## (111) face of bare nickel, ordered monolayer of the carboxylic acid C3H6O2 (R-COOH → RCOO* + ½ H2, R = ethyl), 3.85 molecules per square nanometre, with 1 in the computational cell
BEEF-vdW on rev-vdW-DF2 geometries results
remark: not checked against measurements
ΔE<sub>rxn</sub> per molecule (vs uncoated surface + gas, negative if favourable): -0.67 eV
work function Φ of the uncoated substrate: 5.28 eV

## monoclinic ZrO<sub>2</sub> in P2<sub>1</sub>/c, Os at the Zr position, charge 0, spin 1, about C1 symmetry, nucleus: Zr with 7 O at 2.05 to 2.26 Å, 3.19 Å from the atom with the most spin
DD-PBE0 on HSE06 geometries results
remark: hardly checked against measurements for such a metal; the isotropic part lacks core polarization
b(⁹¹Zr) (axial hf coupling, A∥ = a + 2b): -0.82 MHz

## wurtzite AlN, Hf at the Al position next to interstitial H, charge-state-specific ground-state geometry
DD-r2SCAN results
remark: not checked against measurements
V<sub>rel</sub> (q = 0): 10.9 Å^3
dE_f/dε for biaxial strain in the (001) plane, tension positive, q = 0: -235 meV/%
minimum ∂E<sub>form</sub>/∂ε over orientations, uniaxial tension along [100] with lateral relaxation, charge state 0: -94 meV/%
strain sensitivity of the defect formation energy under [100] uniaxial tensile stress, signed maximum over orientations (q = 0): -62 meV/%

## interstitial H near the Si<sub>3</sub>N<sub>4</sub>/GaN(1-100) interface, on the a-Si<sub>3</sub>N<sub>4</sub> side, 3.4 Å from interface 2, bonds: 1 N at charge +1, 1 Si at charge -1
HISS results
remark: one site in one model; a metastable level in HSE06; the H stays a proton, with its electrons on the stack's own atoms; the same calculation in HSE06 missed its lab check
trap energy E<sub>T</sub> − E<sub>V</sub> for the 0/-1 transition, with respect to the GaN valence band: 3.14 eV

## clean Si(111)(2×2), adatom–rest-atom model, Si atom (in Cl3Si; bonded to 3 Cl, and to Si of the surface) of reacted SiCl4 (split into Cl3Si (on Si) and Cl (on Si)), adsorbate coverage of 0.65 per nm²
HSE06 ΔSCF on r2SCAN+rVV10 geometries results
remark: not checked against measurements; the real surface's full reconstruction is left out; other products may be lower
Si 2p3/2 XPS peak shift in binding energy, referenced to Si with 4 bonded Cl neighbours in SiCl<sub>4</sub> vapour: -2.94 eV

## amorphous In-Ga-Zn oxide (In:Ga:Zn = 1:1:4), O atom (bonded to 1 In, 1 Ga and 2 Zn; 3.16 Å from the defect) at an O vacancy with one H 2.1 Å away (charge -1; as H on metal; the missing O was bonded to 1 Ga and 2 Zn; the metals nearest to the vacant site are Ga at 1.5 Å, Zn at 1.6 Å, Zn at 1.9 Å, Ga at 3.3 Å and Zn at 3.4 Å)
DFT (r2SCAN) results
remark: not checked against measurements; a learned potential made the glass; it may ionize in a larger cell; metals trap two of the electrons, and in HSE06 such forms are almost never as stable as charge +1; without the cell's charged background, about 0.2 eV higher per unit of positive charge; with the core hole its sign may differ
initial-state O 1s binding energy relative to the average for oxygen in the defect-free film: -0.29 eV
O 1s BE shift (initial state only, same atom, defective minus pristine): 0.04 eV

## model 4 of the polar SiO<sub>2</sub>/4H-SiC interfaces, C atom (bonded to 1 H at 1.09 Å and 3 C at 1.63 to 1.65 Å; bonded to the added H; 0.9 Å into the 4H-SiC from the interface at the Si face (0001) of 4H-SiC) at a regular C-C bond with added 2 H (charge +2; 0.1 Å into the 4H-SiC from the interface at the Si face (0001) of 4H-SiC) in a stack
HSE06 ΔSCF results
remark: atoms' shifts narrowly missed their lab check; one small model of the interface; a bond of the stack has broken; the named bond stays whole, and another breaks
C 1s BE shift vs. the same atom without the defect: 0.95 eV

## clean InAs(001)-β2(2×4), reaction PH2C(CH3)3(g) → PHC(CH3)3* + H* (dissociative adsorption) at the two atoms of one dimer (bare As and bare As), the dimer is a top one, 2.96 nm² cell
r2SCAN+rVV10 results
remark: not checked against measurements
reaction energy relative to the separated reactants: -0.36 eV

## a 6-atom Mn cluster on Ag(111), lowest form found, unreacted with the surface
r2SCAN+rVV10 results
remark: this method missed its lab check
energy gain per atom on clustering of isolated adatoms (positive if clustering is favourable): 0.52 eV
single-atom removal energy, referenced to an isolated adatom on the surface: 0.71 eV
mean adsorption energy per atom relative to free atoms (positive = exothermic): 2.53 eV
energy cost of dividing into two surface-bound clusters with 4 and 2 atoms: 1.23 eV
energy cost of dividing into two surface-bound clusters with 3 and 3 atoms: 1.08 eV

## Pt<sub>2</sub>Si in I4/mmm, off-center O_Pt
DFT (r2SCAN) results
remark: not checked against measurements
E<sub>f</sub> − E<sub>f</sub>,min for O sites, Pt-rich limit bounded by zero native defect formation energy: 0.03 eV

## Ru(dmpd)2 adsorbed on Ru(10-15) precovered with 5.9 NH per nm², 1.69 nm² cell, dmpd: 2,4-dimethylpentadienyl
RPBE//rev-vdW-DF2 results
remark: the same calculation in rev-vdW-DF2 missed its lab check on clean surfaces; the layer rearranges into a higher form than its reference, and a lower one may exist; the search may have missed a lower arrangement of the layer
adsorption energy (negative values indicate binding): 1.78 eV

## 4H-SiC in P6<sub>3</sub>mc, B at the Si position next to S at the C position, 4H polytype, charge 0, spin 1/2, on the hexagonal site of C and the hexagonal site of Si, about Cs symmetry, nucleus: Si with 4 C at 1.88 to 1.90 Å, 2.83 Å from the atom with the most spin
hybrid DFT (HSE06) results
remark: the cell is far too small for this state; sensitive to the k-mesh; the isotropic part lacks core polarization
isotropic part of the ²⁹Si hyperfine tensor: 4.76 MHz
²⁹Si anisotropic hyperfine parameter b (with A∥ = a + 2b): -2.03 MHz

## amorphous InGaZnO4 with 6.9 OH per nm², band of the In-O stretch of OH bonded to Ga and In (mixed with the Ga-O stretch of OH bonded to Ga and In; one mode per cell) at the reacting site after the step O-H* + AlMe3 → O-AlMe2* + CH4, 1.2 nm² cell
DFT (PBEsol) results
remark: not checked against measurements; one small patch, and a learned potential made the glass; the product may have lower forms; less sure, as it couples to atoms that were held
IR intensity per cell with the field normal to the surface: 1.9 km/mol

## GaAs in F-43m, Si on the Ga sublattice at the As-terminated core of the Frank partial dislocation of vacancy character, b = 1/3⟨111⟩, line direction ⟨110⟩, stacking fault on (111), lowest-energy core structure found, one defect per 16.0 Å of dislocation line
DFT (r2SCAN) results
remark: not checked against measurements; includes the potential of a charged line, which depends on the cell
+1/-1 charge-state transition energy at the dislocation core, referenced to the bulk valence band edge: 0.63 eV

## hexagonal La<sub>2</sub>O<sub>3</sub> in P-3m1, Hf at the La position next to a missing La atom, charge +1, spin 1/2, about C1 symmetry, nucleus: O with 1 O at 1.33 Å and 5 La at 2.75 to 2.95 Å, 1.33 Å from the atom with the most spin
r2SCAN on HSE06 geometries results
remark: a lower, rearranged state exists; in a test radical the isotropic part was over 25% off the all-electron value
isotropic hyperfine parameter a for ¹⁷O: -50.9 MHz
¹⁷O anisotropic hfi parameter (A∥ − a)/2: -65.9 MHz

## splitting of HfF<sub>3</sub>-OHf(OH)<sub>3</sub> (HfO<sub>2</sub> model cluster) at the Hf–O bond by H<sub>2</sub>O<sub>2</sub> (its O–O bond remaining unbroken) under aqueous conditions, 3 extra explicit H2O, [etchant] = 1 M, incoming ligand coordinates to the metal first
ωB97M-V/C-PCM//B3LYP-D4 results
remark: this method missed its lab check; includes the metal's uptake of water; the metal may hold too few waters; forms with a further bridge, which can be much lower, were left out
TS4 Gibbs energy ΔG referenced to the separate reactants at 25 °C (Hf–O bond rupture): -124.1 kJ/mol
Gibbs free energy of the product complex relative to the separated reactants at 25 °C: -148.7 kJ/mol

## clean α-Al<sub>2</sub>O<sub>3</sub>(0001) surface, surface Al atom (bonded to 3 O, and to N of the adsorbate; 0.3 Å above the adsorbate-free surface's top heavy atom) beside intact adsorbed HNEtMe, adsorbate coverage of 0.73 per nm²
PBEsol ΔSCF on r2SCAN+rVV10 geometries results
remark: its calibration, in a metal, may not carry over
E<sub>B</sub>(Al 2p3/2) (adsorbate-free surface E<sub>vac</sub> = 0, calibrated to one experimental line): 78.11 eV

## CuAu-I ordered InGaAs<sub>2</sub> in P-4m2, missing In atom next to interstitial H, In and Ga in alternate (001) planes (the real alloy is mostly random), charge -1, Cs symmetry, atom: the defect's H, with 1 As as neighbours
DFT (r2SCAN) results
remark: a nearby empty level may soften the modes too much
on-site IFC along the stiffest principal axis (rest of the lattice fixed): 17.2 eV/Å²
on-site force constant along the intermediate principal axis (all other atoms fixed): 1.23 eV/Å²
on-site force constant along the softest direction (all other atoms fixed): 0.92 eV/Å²

## gas-phase dissociative ionization e⁻ + As(SMe)3 → As(SMe)2⁺ + SMe + 2 e⁻
r2SCAN-D4//ωB97X-D3(BJ) results
remark: not checked against measurements
thermochemical threshold at 0 K: 9.09 eV

## bare (010) face of beta-Ga<sub>2</sub>O<sub>3</sub>, surface O atom (bonded to 2 Ga, and to Si of the adsorbate; 0.2 Å above the adsorbate-free surface's top heavy atom) beside reacted SiMe2(NMe2)2 (split into C4H12NSi (on Ga and O) and C2H6N (on Ga)), adsorbate coverage of 0.73 per nm²
r2SCAN on r2SCAN+rVV10 geometries results
remark: the surface is metastable, as it has a lower form; other products may be lower
ground-state Bader charge of O: -1.47 e
Bader charge of O with the core hole (hole charge included): -0.88 e

## 2 F added to a regular As-As bond near the interface of Al<sub>2</sub>O<sub>3</sub> on the As-terminated (001) face of In<sub>0.5</sub>Ga<sub>0.5</sub>As, interface 1 (Al<sub>2</sub>O<sub>3</sub> on the upper As-terminated In<sub>0.5</sub>Ga<sub>0.5</sub>As(001) face), 1.2 Å into the In<sub>0.5</sub>Ga<sub>0.5</sub>As
hybrid DFT (HSE06) results
remark: one site in one model; the passivant doesn't stay bonded at the defect; the defect moves or rebonds away from this site; includes a wider rearrangement of the stack; not checked against measurements
passivation reaction energy relative to F<sub>2</sub> molecules, with the Fermi level at In<sub>0.5</sub>Ga<sub>0.5</sub>As midgap (negative if exothermic): -8.00 eV
passivation reaction energy (negative if exothermic) from 2 HF, releasing H2 (Fermi level at mid-gap of In0.5Ga0.5As): -2.19 eV

## gaseous NiCl2(tmeda)⁺, quartet, cation of: dichloro(tetramethylethylenediamine)nickel
B2GP-PLYP-D3(BJ)//ωB97X-D3(BJ) results
remark: a ground state's spin is unsure
electronic energy difference E(doublet) − E(quartet): 0.42 eV

## O vacancy with 2 N in place of 2 O beside it near the interface of monoclinic HfO2(001) on amorphous SiO2, interface 1, 0.2 Å deep in the monoclinic HfO<sub>2</sub>
hybrid DFT (HSE06) results
remark: one site in one model; the defect moves or rebonds away from this site
net spin polarization N↑ − N↓ in charge state -2: 0.00 μB

## free-standing TiO<sub>2</sub> in the rutile structure (P42/mnm, (001) slab, thickness = 10 cation layers), 2×2 (84 Å²), 2×[O ⟶ 2 Cl] on each face
r2SCAN+rVV10 results
remark: not checked against measurements; the k-mesh can miss a band edge
χ (bulk CBM, two-surface average): 5.91 eV

## In-Ga-Zn oxide (amorphous, 2:1:2 metal atomic ratio), O atom (neighbours Ga at 1.89 Å (which has 5 O), Zn at 2.07 Å (3 O), Zn at 2.07 Å (4 O), Zn at 2.12 Å (5 O), Zn at 2.32 Å (4 O); 3.16 Å from the defect) at an O vacancy (charge 0; the missing O was bonded to 1 Ga and 3 Zn; nearest metals Zn at 1.2 Å, Ga at 1.9 Å, Zn at 2.3 Å, Zn at 2.6 Å and Zn at 3.6 Å), broadening = 1 eV, energy calibrated to expt. ZnO peak
r2SCAN with half a core hole results
remark: such values missed their lab check; a learned potential made the glass
oxygen K-edge XAS onset (0.25 Mb cross-section threshold): 532.48 eV
O K-edge XAS centroid (528–548 eV): 539.06 eV
photon energy of the 1st of 2 absorption maxima at the oxygen K edge: 534.8 eV
O K-edge absorption peak energy (2nd of 2 peaks): 540.8 eV

## gas-phase dissociative ionization e⁻ + W(O)Et4 → W(O)Et3⁺ + C2H5 + 2 e⁻
ωB97M-V//ωB97X-D3(BJ) results
remark: not checked against measurements
thermochemical threshold at 0 K: 8.05 eV

## a-In-Zn-O (cation ratio In:Zn = 1:1), In atom (bonded to 5 O; 2.95 Å from the defect) at an O vacancy with one H 2.3 Å away (charge -1; as H on metal; the missing O was bonded to 1 In and 3 Zn; the metals nearest to the vacant site are In at 1.9 Å, Zn at 2.0 Å, Zn at 2.2 Å, Zn at 2.2 Å and In at 3.0 Å)
LAK on r2SCAN geometries results
remark: such values missed their lab check, which had only other elements; a learned potential made the glass; it may ionize in a larger cell; metals trap two of the electrons, and in HSE06 such forms are almost never as stable as charge +1
¹¹⁵In NMR quadrupolar coupling parameter C_Q: 268 MHz

## the reaction Ir(acac)(CO)2* → Ir(CH3C(O)CC(CH3)O)(CO)2* + H* on Ir(211) precovered with 7.7 O per nm², 1.82 nm² cell, acac: acetylacetonate
r2SCAN+rVV10//rev-vdW-DF2 results
remark: the same calculation in rev-vdW-DF2 missed its lab check on clean surfaces' barriers
transition-state energy referenced to the vapor-phase reactant: -0.91 eV
ΔE<sub>a</sub>,app (covered − clean), with gas-phase reference states: 3.08 eV

## Cl_Ni substitutional defect at the coincidence interface of NiSi<sub>2</sub>(111) terminated by Si and TiN(111) terminated by N, area per solute 0.88 nm², supercell with 7:12 surface cells, rotation angle 10.9°, in-plane strains in TiN of -2.8% and -2.8%
DFT (r2SCAN) results
remark: this method missed its lab check; an idealized interface, with no sites tried inside the TiN; the fracture surfaces are metastable; the conductor would break within itself first
ΔW<sub>sep</sub> per solute atom (Rice-Wang), solute on the NiSi<sub>2</sub> fracture surface, negative for embrittlement: -2.74 eV
change in work of separation per unit area, solute on the NiSi<sub>2</sub> fracture surface: -0.50 J/m^2

## α-quartz SiO<sub>2</sub> (0001), 9.7 F/nm², etch step (*O)2SiF2 + ClF3(g) → (*O)SiF3 + *OClF2 (ClF3 breaking the Si-O back bond), lateral cell area of 1.44 nm²
ωB97M-V//r2SCAN+rVV10 results
remark: not checked against measurements
reaction energy relative to the separated reactants, at the most favorable site found: 0.23 eV

## single Se atom on a pristine freestanding 1H-WSe<sub>2</sub> monolayer
HSE06-D3(BJ) on r2SCAN+rVV10 geometries results
remark: barely checked against measurements
binding energy E<sub>b</sub> at the lowest-energy site (with respect to the isolated atom, positive for binding): 1.41 eV

## monolayer SnSe<sub>2</sub> supported by a polar CuBiP<sub>2</sub>Se<sub>6</sub> monolayer, √3×√3/1×1 supercell, twist angle 30°, polar layer strained to match, its polarization pointing away from SnSe<sub>2</sub>, which is on its Cu-free side
HSE06-D3(BJ) on r2SCAN+rVV10 geometries results
remark: not checked against measurements
electrostatic potential jump across the slab, top minus bottom vacuum: -0.348 V